[PBEsol] IrSn (P-3m1), Ni_Sn, on 1 of 18 sublattice sites: electronic density of states near the Fermi level (within about 0.4 eV) = 0.565 states/eV per atom
[r²SCAN] LuAuAl (P31m), Zn_Al, on 1 of 9 sublattice sites: electronic density of states near the Fermi level (within about 0.4 eV) = 0.475 states/eV per atom
[rev-vdW-DF2] pyrochlore iridate Y2Ir2O7: electronic density of states near the Fermi level (within about 0.4 eV) = 0.431 states/eV per atom
[HSE12s] A15 Ti3Ir, Nb_Ti, on 1 of 24 sublattice sites: electronic density of states near the Fermi level (within about 0.4 eV) = 0.880 states/eV per atom
[v2-sregTM] SrAu6Ga2 (C2/m), V_Au^{×} (9-fold site), cell size N_atoms = 36: electronic density of states near the Fermi level (within about 0.4 eV) = 0.344 states/eV per atom
[rev-vdW-DF2] Ni5Sb2 (P-1), Sn_Sb (10-fold site), on 1 of 8 sublattice sites: electronic density of states near the Fermi level (within about 0.4 eV) = 0.759 states/eV per atom
[WC] Ti3VMoC5 (Cm): electronic density of states near the Fermi level (within about 0.4 eV) = 0.360 states/eV per atom, enthalpy of mixing ΔH_mix from the C2/m end members Ti3V2C5 and Ti3Mo2C5 = -3.031 meV/atom
[PBEsol] Ir3Rh5Co8 (P3m1), Fe_Co (site 8 of 8), 4.17% Fe substitution: electronic density of states near the Fermi level (within about 0.4 eV) = 1.183 states/eV per atom, spin polarisation near the Fermi level = -19.88 %, total spin moment ms of the cell = 45.22 Bohr magnetons, highest spin magnetic moment among all atomic sites = 2.772 Bohr magnetons
[OFR2] MoPt9In2 (P4/mmm): electronic density of states near the Fermi level (within about 0.4 eV) = 0.624 states/eV per atom
[r²SCAN] VIr3 (Pm-3m), Sb_V, on 1 of 8 sublattice sites: electronic density of states near the Fermi level (within about 0.4 eV) = 0.561 states/eV per atom
[rev-vdW-DF2] In5GaS8 (I-4), neutral S vacancy (next to 4 In), 28-atom cell: electronic density of states near the Fermi level (within about 0.4 eV) = 0.188 states/eV per atom
[HSE06] ordered Ta1.5Nb0.5CN (P-6m2), V_C^{×}, cell size N_atoms = 32: electronic density of states near the Fermi level (within about 0.4 eV) = 0.363 states/eV per atom
[rMS-RPBEl] TiRu3P2 (Pmc21): electronic density of states near the Fermi level (within about 0.4 eV) = 0.387 states/eV per atom
[r2SCAN+SOC] Sc10In3Te3 (P-62m), Sn_In, on 1 of 6 sublattice sites: electronic density of states near the Fermi level (within about 0.4 eV) = 0.778 states/eV per atom
[r2SCAN+D3(BJ)] ordered CaZn2Ge0.5Si1.5 (P-4m2): electronic density of states near the Fermi level (within about 0.4 eV) = 0.169 states/eV per atom
[r²SCAN] TiCuSn4 (P4/mcc): electronic density of states near the Fermi level (within about 0.4 eV) = 0.599 states/eV per atom
[HSE03] Cu3Al (I4/mmm), Pd_Cu (site 2 of 2), 16.7% Pd substitution: electronic density of states near the Fermi level (within about 0.4 eV) = 0.265 states/eV per atom
[r2SCAN+D3(BJ)-ATM+SOC] Zr3Ti4As4 (Immm), Ge substituting for As (8-fold site), 25% Ge: electronic density of states near the Fermi level (within about 0.4 eV) = 0.654 states/eV per atom
[revTPSS] KNi2Sb2P2 (Immm): electronic density of states near the Fermi level (within about 0.4 eV) = 0.434 states/eV per atom
[LDA] V5S4 (I4/m): electronic density of states near the Fermi level (within about 0.4 eV) = 0.654 states/eV per atom
[LDA] Ta2NbMoS8 (Pmm2), V_S^{×} (next to 1 Nb and 2 Ta), cell size N_atoms = 24: electronic density of states near the Fermi level (within about 0.4 eV) = 0.413 states/eV per atom
[SG4] Th3P4-type Pa3As4, Sb_As, on 1 of 16 sublattice sites: electronic density of states near the Fermi level (within about 0.4 eV) = 1.487 states/eV per atom
[LDA] Mg3Ag4Al (I4/mmm): electronic density of states near the Fermi level (within about 0.4 eV) = 0.245 states/eV per atom
[HISS] Ca3CuN2O (P4/mmm): electronic density of states near the Fermi level (within about 0.4 eV) = 0.373 states/eV per atom